crystal & system & method & remark & result \\
\hline
O(2×2)/Ru(0001) surface with hcp-site O at 1/4 ML coverage & surface Ru atom (bonded to 9 Ru, and to Cl of the adsorbate; 1.2 Å below the adsorbate-free surface's top heavy atom; one of 2 alike) beside the adsorbed product of the step MoO2Cl2 → MoO2Cl* + Cl*, 0.99 nm⁻² coverage & RPBE ΔSCF on r²SCAN+rVV10 geometries & its lab check passed, but had no case like this; the product may have lower forms & core-level Ru 3d5/2 binding energy (from the Fermi level, calibrated to one measured line) 279.59 eV; core-level Ru 3d5/2 binding-energy shift (relative to the substrate's own line) -0.40 eV \\
bare RuAl(110) surface & surface Ru atom (bonded to 6 Al and 4 Ru, and to Ga of the adsorbate; level with the adsorbate-free surface's top heavy atom) beside reacted GaCl3 (split into ClGa (on Ru) and 2 × Cl (on Al and Ru)), 1.00 nm⁻² coverage & RPBE ΔSCF on r²SCAN+rVV10 geometries & its lab check passed, but had no case like this; its calibration, in a metal, may not carry over; other products may be lower & core-level Ru 3d5/2 binding energy (from the Fermi level, calibrated to one measured line) 278.70 eV \\